With DFT-LDA, we obtain for h-BN [P63/mmc, hexagonal] a calculated band gap of 3.4 eV. In the lab, BN (P63/mmc) shows a band gap of 5.97 eV (h-BN, approximate).
With r2SCAN+rVV10, we obtain for rhombohedral NbTiN2 [R3m, rhombohedral] a calculated band gap of 0.0 eV.